Simulation summary

1. Ni4ZnO5 (C2/m), neutral antisite Zn on the Ni sublattice (site 1 of 2), 30-atom cell: r2SCAN+rVV10 (remark: not the ground state) theoretical width of the largest electronic gap close to EF 1.400 eV, theoretical electronic gap between occupied and empty levels 1.400 eV
2. Ni2Zn2Ge, (10-10) film, about 14 Å thick (on the ordered crystal's own axes), with Co for the outermost Ni: HSE magnetic moment per atom 0.2 μ_B/atom
3. Ca3Mg4Ge4 (C2/m), substitutional Al impurity at the Ge site (6-fold site), 1 in 12: GGA-PBEsol DOS within ~0.4 eV of EF 0.225 states/eV per atom
4. ZrTiCo2Ge2 (Cm): HSE DOS within ~0.4 eV of EF 0.407 states/eV per atom, TiCoGe–ZrCoGe mixing energy (P63mc endmembers as reference) -18.53 meV/atom
5. CrMoCN (P3m1): GGA-PBEsol DOS within ~0.2 eV of EF 0.383 states/eV per atom, Hill shear modulus 259.4 GPa, Hill Young's modulus EH 629.9 GPa, C11 659.9 GPa, C12 179.0 GPa, C13 203.8 GPa
6. CdHg3ZnTe5 (R3m), (11-20) slab, 9.1 Å film: r²SCAN E_vac − E_VBM 5.3 eV
7. Tl4SSe (C2/m), (010) slab, 8.7 Å film: GGA-PBEsol theoretical smallest valence-to-conduction band gap at the same k-point 0.348 eV
8. Ni4Ag3 (I4/mmm): PBEsol+DMFT theoretical E_gap 0.0 eV
9. Zr3TiRh4 (P4/mmm), substitutional Ta impurity at the Zr site (12-fold site), 1 in 12: r²SCAN cell length a 3.071 Å, c-axis lattice parameter 14.20 Å, average nearest-neighbor distance at the 12-coordinate dopant site 2.842 Å, ΔV_atom/V_atom -0.871 %
10. hafnium tritelluride (HfTe3) (P2_1/m), substitutional Zr impurity at the Hf site, 1 in 8: optB88-vdW (remark: doubtful: it includes the strain energy of another functional's geometry) ΔE_sub -0.3 eV
11. WCu4Al3 (P4/mmm), (110) slab, 9.7 Å film: SOGGA (remark: doubtful) DOS within ~0.2 eV of EF 0.286 states/eV per atom
12. CdZn7Te8 (Cm), substitutional Al impurity at the Zn site (site 6 of 7), 1 in 21: r²SCAN theoretical width of the largest electronic gap close to EF 1.261 eV, theoretical electronic gap between occupied and empty levels 0.000 eV
13. LiC2O2 (C2/m): HSE theoretical width of the largest electronic gap close to EF 3.741 eV, theoretical electronic gap between occupied and empty levels 3.741 eV
14. Sr3Fe2SnO9 (P-3), neutral Sr vacancy (site 1 of 2), 45-atom cell, from the pure elements: r²SCAN formation energy 9.0 eV
15. BeCu2SiTe4 (I-42m), Mn substituting for Cu, 1 in 8: r2SCAN+rVV10 (remark: doubtful: the moment doesn't fit the electron count, so bands are partly filled on this k-mesh) net spin magnetisation per cell 4.371 μB, largest atomic spin magnetic moment 4.267 μB
16. NaGeSbO5 (C2/c), substitutional Ga impurity at the Ge site, 1 in 6: r2SCAN+D3(BJ) net spin magnetisation per cell 1 μB, largest atomic spin magnetic moment 0.239 μB
17. WMo3S4Te4 (Pmm2), neutral Te vacancy (next to 2 Mo and 1 W), 24-atom cell, from the pure elements: r²SCAN (remark: doubtful: it includes the strain energy of another functional's geometry) formation energy 2.6 eV
18. Ga2Al3N5 (I4/mmm), (001) surface, 10.3 Å film: r²SCAN E_vac − E_VBM 5.1 eV
19. VMoC (P3m1), substitutional Re impurity at the Mo site, 25% Re: HSE DOS within ~0.4 eV of EF 0.370 states/eV per atom
20. LaZr2Ga2 (I4/mmm), (100) surface, 6.4 Å film: r²SCAN surface energy γ 1.5 J/m²
21. PtBiSb (P213), neutral Bi-on-Pt antisite, 24-atom cell, from the pure elements: r²SCAN formation energy 3.0 eV
22. SnGe4Si9 (R3m): HSE DOS within ~0.4 eV of EF 0.045 states/eV per atom
23. PbSnSSe (R-3m), (10-10) slab, 6.0 Å film: WC theoretical E_gap 0.7 eV
24. Al2PAs (C2/m), neutral Al vacancy (next to 2 Al, 2 As and 4 P), 32-atom cell, from the pure elements: r²SCAN (remark: doubtful) formation energy 1.8 eV
25. RhCoZnAl (F-43m): GGA-PBEsol (remark: without LO-TO splitting) highest Γ-point phonon frequency 321 cm-1
26. BaSr4Ca8 (C2/m): HISS DOS within ~0.4 eV of EF 0.902 states/eV per atom
27. LaYAu2Ge2 (Imm2): HSE theoretical E_gap 0.0 eV
28. RbKPtTe2 (Imm2), (100) slab, 10.0 Å film: r²SCAN ⟨dNN⟩ 2.943 Å, film thickness measured between the outermost atomic centers 8.522 Å, minimum distance between any two atoms 2.524 Å
29. ScIn2GaN4 (R3m), substitutional Cd impurity at the In site (site 2 of 2), 1 in 8: HSE (remark: doubtful: it includes the strain energy of another functional's geometry) ΔE_sub 2.2 eV
30. MgSc3Fe2 (P4/mmm), (101) surface, 11.9 Å film: DFT-LDA (remark: doubtful: it includes the strain energy of another functional's geometry) surface energy γ 2.2 J/m²
31. Ba2TaRuO6 (Cmmm), substitutional Cl impurity at the O site (next to 2 Ru), 1 in 18: rMS-RPBEl (remark: doubtful: it includes the strain energy of another functional's geometry) ΔE_sub 2.1 eV
32. LiTiFePt (F-43m), (110) slab, 6.2 Å film: r2SCAN+rVV10 (remark: doubtful) work function 3.9 eV